Computed values

MnFe₃Pt₂Pd₂ [Pmmm, no. 47] was studied in r2SCAN+rVV10, where its DOS within ~0.2 eV of EF equals 0.606 states/eV per atom, its degree of spin polarisation around EF equals -44.27 % and its largest on-site spin moment equals 3.811 μ_B.

Within LDA, MnAuNiGe [F4̄3m, no. 216] is found to have a DOS within ~0.2 eV of EF of 0.593 states/eV per atom, an average vF of 4.777 10⁵ m/s, a degree of spin polarisation around EF of -10.16 % and a largest on-site spin moment of 3.491 μ_B.

Within LDA, ZnCdO2 [P4/mmm] (+1.2% biaxial strain in the (100) plane) is found to have a DOS within ~0.2 eV of EF of 0.109 states/eV per atom, a strain energy per atom of 2.694 meV atom⁻¹ and an avg. in-plane stress (+ = tension) of 3.193 GPa.

Within RPBE, Y₂Ru₃Ni [R3̄m, no. 166] (biaxially strained by +3% in the (112̄0) plane) is found to have a DOS within ~0.2 eV of EF of 0.806 states/eV per atom.

Within PBE, ScRuGe [P6̄2m, no. 189] ((0001)-plane biaxial strain: -3.6%, cell clamped out of plane) is found to have a DOS within ~0.2 eV of EF of 0.334 states/eV per atom.

Within PBE, Ag₂In [P6₃/mmc, no. 194] is found to have a DOS within ~0.2 eV of EF of 0.260 states/eV per atom.

CdSnHg₂Se₄ [Pmmm, no. 47] (lattice parameters set to CdSnHg₂S₄ values) was studied in PBEsol, where its DOS within ~0.2 eV of EF equals 0.198 states/eV per atom.

Within LDA, Ni₄GeSi₃ [Pm, no. 6] ((001)-plane biaxial strain: +2.4%, cell clamped out of plane) is found to have a DOS within ~0.2 eV of EF of 0.273 states/eV per atom, a strain energy per atom of 18.09 meV atom⁻¹ and an avg. in-plane stress (+ = tension) of 9.687 GPa.